We ran DFT-PBEsol on Cs2LiGaH4F2 (C2/m, no. 12) (+2% uniaxial strain along [001], other dimensions held) and found that its energy relative to the unstrained cell is 1.122 meV/atom and its uniaxial stress, positive in tension is 1.101 GPa.